{"formula": "intermetallic Hf2CrPt", "sg": "P4/mmm, tetragonal", "xc": "r²SCAN", "calculated E_gap with SO coupling [eV]": 0.00}
{"formula": "intermetallic URe2", "sg": "Cmcm, orthorhombic", "xc": "r²SCAN", "calculated E_gap with SO coupling [eV]": 0.00}
{"formula": "YNiAuIn", "sg": "F-43m", "xc": "r²SCAN", "calculated E_gap with SO coupling [eV]": 0.00}
{"formula": "barium palladium antimonide (Ba3Pd4Sb4)", "sg": "C2/m, monoclinic", "xc": "r2SCAN+rVV10", "calculated E_gap with SO coupling [eV]": 0.00}